{"compound": "ThHf2O6", "space_group": "C2/m", "method": "GGA-PBEsol", "remark": "without LO-TO splitting", "highest phonon wavenumber at q = 0 (without LO–TO splitting) [1/cm]": 719}
{"compound": "wurtzite GaP", "method": "GGA-PBEsol", "average electron effective mass [m₀]": 0.18, "experiment": "GaP (F-43m): electron mass = 0.25 m_e (n-type, cyclotron mass, B along [100], pulsed-field cyclotron resonance)"}
{"compound": "Ga₂TeSe", "space_group": "P3m1", "system": "ordered P3m1 structure with 40% unlike-atom pairs", "method": "PBE+D3(BJ)", "unit-cell edge length a [Å]": 3.939, "unit-cell edge length c [Å]": 16.14, "ρ_calc [g/cm³]": 5.300, "average nearest-neighbor distance ⟨d_NN⟩ [Å]": 2.513}
{"compound": "cesium manganese copper iodide (Cs₂MnCuI₆)", "space_group": "P3̄m1", "method": "PET-OMat-S (machine-learned potential)", "formation energy from the elements [eV/atom]": -0.91}
{"compound": "TiTaWCo₉ intermetallic", "space_group": "P3m1", "method": "EAM (force field)", "remark": "without LO-TO splitting", "highest phonon wavenumber at q = 0 (without LO–TO splitting) [1/cm]": 338}
{"compound": "B1 PbSe", "system": "rock-salt (B1) input geometry", "method": "r2SCAN+rVV10", "formation energy from the elements [eV/atom]": -0.68, "experiment": "formation enthalpy = -103.2 kJ/mol (clausthalite, 298 K)"}
{"compound": "Al₂B₄N₅P", "space_group": "Cm", "system": "P = 1.5 GPa", "method": "DFT-LDA", "DOS within ~0.4 eV of E_F [states/eV per atom]": 0.089}
{"compound": "GeSb2SeTe3", "space_group": "R3m", "system": "-1% biaxial strain in the (0001) plane", "method": "rVV10", "cell volume per atom [Å^3/atom]": 31.0}